DFT results

Task: estimate the LDA on PBEsol geometries result for a-Rh₃₅Al₆₅ (melt-quench model) (remark: a learned potential made the glass).
Answer: g(EF) 0.31 states/(eV atom)

Q: What does PBE0-D3(BJ)//ωB97X-D3(BJ) give for the gas-phase DEA channel CHF₂CF₂CH₂F + e⁻ → CHF₂CF₂⁻ + CH₂F (parent molecule: 1,1,2,2,3-pentafluoropropane) (remark: not checked against measurements)?
A: The reaction threshold energy from thermochemistry at 0 K is 2.46 eV.